crystal & system & method & remark & result \\
\hline
gas-phase reaction Al(NEt2)3 + H2S → Al(NEt2)2(SH) + HNEt2 & - & ωB97M-V//PBE0-D3(BJ) & not checked against measurements; the reactants first form a complex; the barrier from the reactants' complex may be much higher & Δ‡H (one step, 298 K, from separated reactants) -12.8 kJ/mol; ΔG‡ (298 K, 1 bar), one step, relative to separated reactants 36 kJ/mol; ΔG‡ (500 K, 1 bar), one step, relative to separated reactants 69 kJ/mol; ΔG‡ (700 K, 1 bar), one step, relative to separated reactants 103 kJ/mol \\
gas-phase protolysis Ni(CH2CHCH2)Cp + HCOOH → Ni(HCOO)Cp + CH3CHCH2 & - & ωB97M-V//ωB97X-D3(BJ) & this method missed its lab check on activation energies & enthalpy barrier at 298 K with respect to the free reactants on the triplet potential energy surface 29.8 kJ/mol \\
gas-phase insertion reaction of SiF$_{2}$ with SiH$_{2}$Cl$_{2}$ giving SiH$_{2}$ClSiClF$_{2}$ & - & ωB97M-V//ωB97X-D3(BJ) & this method missed its lab check on activation energies & ΔH‡(298 K) relative to separated reactants on the singlet surface 63.6 kJ/mol \\
gas-phase reaction AsH2(OtBu) → AsH + tBuOH & - & ωB97M(2)//PBE0-D3(BJ) & not checked against measurements; the products need a change of spin & single-step barrier height in enthalpy at 298 K 204.2 kJ/mol \\
the gas-phase ligand exchange NbF5 + SiH2Cl2 → NbHF4 + SiHCl2F & - & PW6B95-D3(BJ)//ωB97X-D3(BJ) & not checked against measurements & ΔH‡(298 K) relative to separated reactants on the singlet surface 55.7 kJ/mol \\
reaction of MoCl$_{5}$ with HI to form MoCl$_{4}$I and HCl in the gas phase & - & r²SCAN-D4//ωB97X-D3(BJ) & the same calculation in ωB97M-V missed its lab check on activation energies & ΔH‡ (298 K, doublet path, vs. separated reactants) 9.9 kJ/mol \\
gas-phase insertion reaction of SiCl$_{2}$ with SiCl(CH$_{3}$)$_{3}$ giving CH$_{3}$Si(CH$_{3}$)$_{2}$SiCl$_{3}$ & - & r²SCAN-D4//ωB97X-D3(BJ) & the same calculation in ωB97M-V missed its lab check on activation energies & ΔH‡(298 K) relative to separated reactants on the singlet surface 30.6 kJ/mol \\
gas-phase reaction SiH2F2 → SiF2 + H2 & - & r²SCAN+rVV10//PBE0-D3(BJ) & the same calculation in ωB97M-V missed its lab check on main-group barriers & activation enthalpy of an individual reaction step at 298 K 336.0 kJ/mol \\
the gas-phase reaction CoCp(CO)2 + Si(CH3)(OSiH3)3 → Co(CH3)(CO)2 + Si(OSiH3)3(cyclo[CHCHCHCHCH]) & second reactant: a molecular model of a methyl; surface modeled: a low-k organosilicate & PW6B95-D3(BJ)//ωB97X-D3(BJ) & not checked against measurements & enthalpy barrier at 298 K with respect to the free reactants on the triplet potential energy surface 237.0 kJ/mol \\
gas-phase reaction WHF5 → WF4 + HF & - & r²SCAN-D4//PBE0-D3(BJ) & not checked against measurements & single-step barrier height in enthalpy at 298 K 155.9 kJ/mol \\
reaction of MoO$_{2}$F$_{2}$ with N$_{2}$H$_{4}$ to form MoO$_{2}$(NH$_{2}$NH)F and HF in the gas phase & - & r²SCAN-D4//ωB97X-D3(BJ) & the same calculation in ωB97M-V missed its lab check on activation energies; the saddle lies below the separated products & ΔH‡(298 K) relative to separated reactants on the singlet surface -4.8 kJ/mol \\
gas-phase reaction GeH3(NiPr2) → GeH3(NHiPr) + propene & - & r²SCAN-D4//PBE0-D3(BJ) & not checked against measurements & single-step barrier height in enthalpy at 298 K 251.4 kJ/mol \\
gas-phase reaction GaH2Ph → GaH + C6H6 & - & ωB97M-V//PBE0-D3(BJ) & not checked against measurements & single-step barrier height in enthalpy at 298 K 272.2 kJ/mol; single-step barrier height in Gibbs free energy at 298 K and 1 bar 267 kJ/mol; single-step barrier height in Gibbs free energy at 500 K and 1 bar 266 kJ/mol; single-step barrier height in Gibbs free energy at 700 K and 1 bar 264 kJ/mol \\
the gas-phase reaction HfCp2Cl2 + SiH3OH → Hf(OSiH3)Cp2Cl + HCl & second reactant: a molecular model of a lone silanol, in its smallest model; surface modeled: silica & PBE0-D3(BJ)//ωB97X-D3(BJ) & not checked against measurements; the saddle lies below the separated products & ΔH‡(298 K) relative to separated reactants on the singlet surface 2.0 kJ/mol \\
gas-phase reaction BH2(NEtMe) → BH3 + MeN=CHMe & - & ωB97M(2)//PBE0-D3(BJ) & not checked against measurements; the saddle lies below the separated products & single-step barrier height in enthalpy at 298 K 210.6 kJ/mol \\
gas-phase reaction Hf(N(CH3)2)4 → Hf(CH3NCH2)(N(CH3)2)2 + HN(CH3)2 & - & rev-vdW-DF2//PBE0-D3(BJ) & the same calculation in ωB97M-V missed its lab check on main-group barriers; the saddle lies below the separated products & activation enthalpy of an individual reaction step at 298 K 139.9 kJ/mol \\
gas-phase reaction ZnH(OtBu) → ZnH(OH) + Me2C=CH2 & - & r²SCAN-D4//PBE0-D3(BJ) & not checked against measurements & single-step barrier height in enthalpy at 298 K 228.1 kJ/mol \\
gas-phase reaction Ti(C5Me5)H(OMe)2 → Ti(C5Me5)(OMe) + MeOH & - & ωB97M-V//PBE0-D3(BJ) & not checked against measurements; the saddle lies below the separated products; the program warned about an electronic state; the products need a change of spin & single-step barrier height in enthalpy at 298 K 222.3 kJ/mol; single-step barrier height in Gibbs free energy at 298 K and 1 bar 222 kJ/mol; single-step barrier height in Gibbs free energy at 500 K and 1 bar 221 kJ/mol; single-step barrier height in Gibbs free energy at 700 K and 1 bar 221 kJ/mol \\
gas-phase reaction CoCp2 + HF → CoCpF + CpH & - & CCSD(T)//PBE0-D3(BJ) & not checked against measurements; a ground state's spin is unsure; a large T1 diagnostic; the products need a change of spin; the barrier from the reactants' complex may be much higher & Δ‡H (one step, 298 K, from separated reactants) 123.5 kJ/mol \\
gas-phase oxidative addition Rh(hfac)(CO)2 + H2 → RhH2(hfac)(CO)2 & hfac: hexafluoroacetylacetonate & PW6B95-D3(BJ)//ωB97X-D3(BJ) & the same calculation in ωB97M-V missed its lab check on activation energies & ΔH‡(298 K) relative to separated reactants on the singlet surface 96.3 kJ/mol \\
the gas-phase reaction Rh(EtCp)(C2H4)2 + NH3 → Rh(NH2)(C2H4)2 + EtCpH & - & ωB97M(2)//PBE0-D3(BJ) & not checked against measurements; the saddle lies below the separated products; the barrier from the reactants' complex may be much higher & Δ‡H (one step, 298 K, from separated reactants) 177.9 kJ/mol \\
gas-phase reaction PH2(NEt2) → PH + HNEt2 & - & ωB97M(2)//PBE0-D3(BJ) & not checked against measurements; the products need a change of spin & single-step barrier height in enthalpy at 298 K 212.3 kJ/mol \\
gas-phase reaction Zn(OtBu)2 + H2O → Zn(OH)(OtBu) + tBuOH & - & r²SCAN-D4//PBE0-D3(BJ) & not checked against measurements; the saddle lies below the separated products; the reactants first form a complex; the barrier from the reactants' complex may be much higher & Δ‡H (one step, 298 K, from separated reactants) -30.7 kJ/mol \\
gas-phase reaction Lu(OtBu)3 → Lu(OH)(OtBu)2 + Me2C=CH2 & - & ωB97M-V//PBE0-D3(BJ) & not checked against measurements & single-step barrier height in enthalpy at 298 K 272.3 kJ/mol; single-step barrier height in Gibbs free energy at 298 K and 1 bar 274 kJ/mol; single-step barrier height in Gibbs free energy at 500 K and 1 bar 276 kJ/mol; single-step barrier height in Gibbs free energy at 700 K and 1 bar 278 kJ/mol \\